Calculated properties

According to hybrid DFT (HSE06), a Ni-on-Zr substitution (Ni_{Zr}) in monoclinic ZrO₂ (P2₁/c) (charge -2, spin 1, about C1 symmetry, nucleus: Zr with 7 O at 1.97 to 2.33 Å, 3.8 Å from the atom with the most spin) (remark: hardly checked against measurements for such a metal; the isotropic part lacks core polarization) has a ⁹¹Zr anisotropic hyperfine coupling constant b (A∥ = a + 2b) of -0.42 MHz.